scheelite-type CaMoO4 (I41/a), +1% uniaxial strain along [001]
functional: r²SCAN
wavenumber of the lowest-lying optical phonon at the Brillouin zone centre (negative if imaginary): 110.6 cm^-1
direction-averaged optical dielectric constant: 3.728
long-wavelength index of refraction (isotropic average): 1.931
birefringence n∥ − n⊥ relative to the optic axis: 0.004
experiment: unstrained CaMoO4 (powellite, I41/a): refractive index = 2, size of the birefringence = 0.011 (at 589 nm)

Ge5SSe2Te2 (No. 160)
functional: GGA-PBEsol
wavenumber of the lowest-lying optical phonon at the Brillouin zone centre (negative if imaginary): -92.66 cm^-1

trigonal LiNbO3
functional: GGA-PBEsol
wavenumber of the lowest-lying optical phonon at the Brillouin zone centre (negative if imaginary): 147.9 cm^-1
direction-averaged optical dielectric constant: 5.446
long-wavelength index of refraction (isotropic average): 2.334
birefringence n∥ − n⊥ relative to the optic axis: -0.040
experiment: electronic permittivity = 4.5 (single crystal, at 1060 nm, square of refractive index at 1.06 um), refractive index = 2.2 (at 1060 nm, 298 K), size of the birefringence = 0.0898 (single crystal, at 650 nm)

V5RhAl2 (P-4m2)
functional: GGA-PBEsol
wavenumber of the lowest-lying optical phonon at the Brillouin zone centre (negative if imaginary): 162.2 cm^-1
ab-plane electron-phonon resistivity at 300 K: 89.08 μΩ-cm
ρc (phonon-limited, 300 K): 162.4 μΩ-cm
e-ph coupling constant: 0.514
electronic mean free path ℓ at 300 K: 2.539 nm